## Y₆Sb₅Se (1 0 1̄) surface (space group C2/m, No. 12)
r2SCAN results
surface energy: 0.58 J/m2

## La₃RhBi (1 0 2) surface (space group Pnma, No. 62)
r2SCAN+rVV10 results
surface energy: 0.93 J/m2

## Ti₂SnO₆ (space group P3̄1m, No. 162)
r2SCAN+U+rVV10 results
shear modulus: 121 GPa
Young's modulus: 308 GPa

## Mn₃TeO₈ (space group P1, No. 1)
r2SCAN+U results
volume: 10.3 Å³/atom